Ta4Ti2C3 (space group P3m1, no. 156) by r2SCAN+SOC => E_form -0.7 eV atom⁻¹
Al3GaO4 (space group P1) by r2SCAN => E_form -2.4 eV atom⁻¹
Pb5SnTe6 (space group P-3m1, no. 164) by PBEsol => E_form -0.4 eV atom⁻¹
TiMo6 (space group R-3m) by HSE06 => E_form -0.1 eV atom⁻¹
HgZn2SSe2 (space group P3m1) by RPA@r2SCAN => E_form -0.7 eV atom⁻¹
UNI (space group P4/nmm, no. 129) by SevenNet-0 (machine-learned potential) (remark: doubtful: it includes the strain energy of another functional's geometry) => E_form -1.4 eV atom⁻¹
Ta3Nb2 (space group I4/mmm) by LDA (remark: doubtful: it includes the strain energy of another functional's geometry) => E_form 0.0 eV atom⁻¹
Ga7AlN4P4 (space group P3m1) by HSE06 (remark: doubtful: it includes the strain energy of another functional's geometry) => E_form -0.4 eV atom⁻¹
LuScZnIn (space group I4/mmm) by PET-OMAD-S (machine-learned potential) => E_form -0.4 eV atom⁻¹
Ti4NbCo5 (space group P4/mmm, no. 123) by r2SCAN => E_form -0.4 eV atom⁻¹
MoAl5 (space group R-3c) by PET-OMAD-S (machine-learned potential) => E_form -0.2 eV atom⁻¹
Al4AsSb3 (space group Amm2, no. 38) by r2SCAN => E_form -0.3 eV atom⁻¹
Ti2TaB6 (space group P6/mmm) by RPA@r2SCAN => E_form -1.0 eV atom⁻¹
SnPb5Si2 (space group I-4) by rev-vdW-DF2 => E_form 0.4 eV atom⁻¹
Ta4Se3S5 (space group Cm, no. 8) by LDA (remark: doubtful: it includes the strain energy of another functional's geometry) => E_form -1.0 eV atom⁻¹
Mo2WB6 (space group R-3m, no. 166) by PBEsol => E_form -0.3 eV atom⁻¹
Pd3Co2CuIn6 (space group R-3, no. 148) by SevenNet-l3i5 (machine-learned potential) => E_form -0.1 eV atom⁻¹
BAl3N3Sb (space group P3m1, no. 156) by rVV10 => E_form -0.7 eV atom⁻¹
VGaO2 (space group R-3m) by r2SCAN+D3(BJ) (remark: doubtful: the cells may be in different spin or electronic states, so their differences needn't come from the stated change) => E_form -1.9 eV atom⁻¹
Zr3Pd4As4 (space group I-42m, no. 121) by rev-vdW-DF2 => E_form -0.7 eV atom⁻¹
BaAg2SnS4 (space group I222, no. 23) by r2SCAN => E_form -1.0 eV atom⁻¹
AgGa2S3I (space group Cm, no. 8) by WC (remark: doubtful: it includes the strain energy of another functional's geometry) => E_form -0.6 eV atom⁻¹
Li2Pb2Se3 (space group C2/m, no. 12) by BLYP => E_form -0.9 eV atom⁻¹
Zr4ZnInN2 (space group P-6m2, no. 187) by PBEsol => E_form -1.1 eV atom⁻¹
SnGe2As3 (space group Cm, no. 8) by MS1 (remark: doubtful: it includes the strain energy of another functional's geometry) => E_form 0.0 eV atom⁻¹
GaIn4As4N (space group Imm2) by r2SCAN => E_form -0.2 eV atom⁻¹
NbRuIrMo (space group Pmmm, no. 47) by r2SCAN => E_form -0.2 eV atom⁻¹
Pb2In2STe4 (space group R3m, no. 160) by r2SCAN (remark: doubtful: it includes the strain energy of another functional's geometry) => E_form -0.4 eV atom⁻¹
In2Al5P4As3 (space group R3m, no. 160) by AM05 (remark: doubtful: it includes the strain energy of another functional's geometry) => E_form -0.4 eV atom⁻¹
WGeSi (space group P-62m) by r2SCAN => E_form 0.4 eV atom⁻¹
RbMg4Sb3 (space group P4/mmm) by PBEsol+D3 (remark: doubtful: it includes the strain energy of another functional's geometry) => E_form -0.5 eV atom⁻¹
Sc6Co3InGa2 (space group Cmmm) by PET-OMat-S (machine-learned potential) => E_form -0.5 eV atom⁻¹